First-principles data

[HSE12s] Cr3N [P6322], (11-20) surface, 11.5 Å film: density of states within about 0.2 eV of the Fermi energy = 0.494 states/eV per atom
[DFT-PBEsol] Ag2AlTe3 (0 1 0) surface [Cc, monoclinic], film thickness 19.9 Å: density of states within about 0.2 eV of the Fermi energy = 0.584 states/eV per atom
[BEEF-vdW] LaSnSe (1 0 0) surface [P4/nmm, tetragonal], film thickness 4.2 Å (remark: doubtful): density of states within about 0.2 eV of the Fermi energy = 0.167 states/eV per atom
[DFT (LDA)] SrIrZn2 (10-10) surface [R-3m, rhombohedral], film thickness 9.9 Å: density of states within about 0.2 eV of the Fermi energy = 0.424 states/eV per atom
[mBEEF] TiAl (titanium aluminide) [Pmma, orthorhombic], (0 1 0) face, film thickness 9.7 Å: density of states within about 0.2 eV of the Fermi energy = 1.043 states/eV per atom
[DFT-r2SCAN] ScGeO [P4/nmm, tetragonal]: density of states within about 0.2 eV of the Fermi energy = 0.179 states/eV per atom
[WC] Mg4IrCu2, (0001)-oriented film, roughly 14 angstroms thick, using the ordered phase's crystallographic axes, outermost magnesium atoms replaced by indium: density of states within about 0.2 eV of the Fermi energy = 0.453 states/eV per atom
[r2SCAN+rVV10] Sc3Ni2Ga (1 1 0) surface [P4/mmm, tetragonal], film thickness 11.2 Å: density of states within about 0.2 eV of the Fermi energy = 0.713 states/eV per atom
[DFT-PBEsol] V3Ru4Zn (11-20) surface [R-3m, rhombohedral], film thickness 6.3 Å: density of states within about 0.2 eV of the Fermi energy = 0.891 states/eV per atom
[DFT-HSE06] W6Ag (1 1 0) surface [C2/m, monoclinic], film thickness 8.1 Å: density of states within about 0.2 eV of the Fermi energy = 0.564 states/eV per atom
[DFT-HSE06] Fe3Pd5 (1 1 0) surface [P4/mmm, tetragonal], film thickness 3.8 Å: density of states within about 0.2 eV of the Fermi energy = 0.347 states/eV per atom, spin polarization P close to the Fermi level = -23.11 %, largest local spin magnetic moment μ_spin = 3.549 Bohr magnetons
[HISS] TiRh4Al5 [P4/mmm], (110) surface, 4.2 Å film: density of states within about 0.2 eV of the Fermi energy = 0.425 states/eV per atom
[DFT-PBEsol] Ta4W2Mo3 (10-10) surface [P-3m1, trigonal], film thickness 3.9 Å: density of states within about 0.2 eV of the Fermi energy = 1.200 states/eV per atom
[HISS] UB12 (uranium dodecaboride) [Fm-3m, cubic], (0 0 1) face, film thickness 11.1 Å: density of states within about 0.2 eV of the Fermi energy = 0.148 states/eV per atom
[DFT (LDA)] PtSeTe (11-20) surface [P3m1, trigonal], film thickness 9.9 Å: density of states within about 0.2 eV of the Fermi energy = 0.319 states/eV per atom
[HISS] Ti2Rh (1 1 0) surface [I4/mmm, tetragonal], film thickness 8.6 Å: density of states within about 0.2 eV of the Fermi energy = 0.777 states/eV per atom